Computed values

At the r2SCAN level, ordered LiCu3Zr0.5Ti0.5Te4 (F-43m) shows a threshold energy for strong absorption (10 per micrometer) of 1.873 eV, a R at 589 nm of 36.79 %, a n(589 nm) of 3.771, an Im(ñ) at 589 nm of 1.049, a n(193 nm) of 2.039 and an Im(ñ) at 193 nm of 1.708. According to PBEsol, Zn4AsP7 (P1) has a threshold energy for strong absorption (10 per micrometer) of 2.112 eV, a R at 589 nm of 38.07 %, a n(589 nm) of 4.168, an Im(ñ) at 589 nm of 0.458, a n(193 nm) of 1.540 and an Im(ñ) at 193 nm of 2.683. At the r²SCAN0 level, Ca2AgAu3Si2S8 (P2) shows a threshold energy for strong absorption (10 per micrometer) of 4.233 eV, a R at 589 nm of 16.35 %, a n(589 nm) of 2.358, an Im(ñ) at 589 nm of 0.000, a n(193 nm) of 2.648 and an Im(ñ) at 193 nm of 1.647. In experiments on CdSe (hexagonal, 6mm, P63mc), the refractive index is 2.54 (at 1150 nm, uniaxial). At the B1WC level, cadmium selenide (P4_2/mnm) shows a threshold energy for strong absorption (10 per micrometer) of 3.075 eV, a n(193 nm) of 2.137 and an Im(ñ) at 193 nm of 1.321.